Computed values

compound  space group  system  theory  remark  result
Ba2SH2  P-3m1  at 4.5 GPa  r²SCAN  -  a-axis length 4.353 Å; lattice parameter c 7.123 Å; density ρ 4.385 g/cc; average nearest-neighbour interatomic distance 2.712 Å; d_min(Ba–first shell) 2.614 Å; maximum distance from Ba to its first-shell neighbors 2.661 Å
tetragonal NbVO₅  P4/nmm, no. 129  -  r2SCAN+D3(BJ)  -  calculated direct band gap 1.728 eV
CdI2-type VI₂  -  -  r2SCAN+rVV10  -  net magnetization 1.00 μ_B/atom
rhombohedral Ga₅InBN₇  R3m, no. 160  -  GGA-PBEsol  -  cell volume per atom 11.2 Å3/atom
tetragonal Ir₄Fe  I4/m, no. 87  -  DFT-LDA  not the ground state  net magnetization 0.48 μ_B/atom
cubic AuSr₂P  Fm-3m, no. 225  -  DFT-LDA  -  electron band mass 0.12 m₀
tetragonal SrCs₂F₄  I4/mmm, no. 139  biaxially strained by +1% in the (001) plane  BLYP  -  calculated direct band gap 5.565 eV
tetragonal Cu₂TiSb  P4/mmm, no. 123  -  r2SCAN+SOC  -  formation enthalpy -0.16 eV per atom
W2Cu3Zn  P4/mmm  -  r²SCAN  doubtful: two programs disagree under PBEsol  lattice parameter c 11.03 Å
YCo2P2  I4/mmm  -2.4% biaxial strain in the (100) plane, other dimensions held  r²SCAN  -  average nearest-neighbour interatomic distance 2.333 Å; d_min(Co–first shell) 2.186 Å; maximum distance from Co to its first-shell neighbors 2.215 Å
rhombohedral Sc₂MgO  R3m, no. 160  -  WC  doubtful: it includes the strain energy of another functional's geometry  formation enthalpy -1.52 eV per atom
tetragonal AgCs₅Cl₄  I4/mmm, no. 139  -  DSH  -  calculated energy band gap 2.58 eV